Calculated properties

The point defect Cd$_{Hf}$ in monoclinic HfO$_{2}$ (net spin 2 μB at charge +2 and 1 μB at charge +1) was studied in r²SCAN (remark: the same atoms are lower as another defect; one charge would lose its carrier to a band; depends on the cell's size; such values missed their lab check), where its lattice relaxation energy in charge state +2, starting from the relaxed structure of charge state +1 equals 0.31 eV, its Huang–Rhys factor in charge state +2, starting from the geometry of charge state +1 equals 4.6, its effective harmonic phonon energy of the q = +2 potential energy curve in the +2/+1 configuration coordinate diagram equals 24 meV, its lattice relaxation energy in charge state +1, starting from the relaxed structure of charge state +2 equals 0.33 eV, its Huang–Rhys factor in charge state +1, starting from the geometry of charge state +2 equals 4.9 and its effective harmonic phonon energy of the q = +1 potential energy curve in the +2/+1 configuration coordinate diagram equals 29 meV. The O$_{i}$–H$_{i}$ pair in β-Si$_{3}$N$_{4}$ (net spin 0 μB at charge +1 and 1 μB at charge 0) was studied in DD-r2SCAN (remark: one charge is never the lowest (negative U); from an extrapolated curve; such values missed their lab check), where its lattice relaxation energy in charge state +1, starting from the relaxed structure of charge state 0 equals 2.99 eV and its Huang–Rhys factor in charge state +1, starting from the geometry of charge state 0 equals 28. Within HISS, Hg on Si's site in α-quartz SiO2 (space group P3221) (net spin 0 μB at charge 0 and 1 μB at charge -1, in a metastable form at charge -1) (remark: a lower electronic state was found; such values missed their lab check) is found to have a lattice relaxation energy in charge state 0, starting from the relaxed structure of charge state -1 of 2.53 eV and a lattice relaxation energy in charge state -1, starting from the relaxed structure of charge state 0 of 5.11 eV.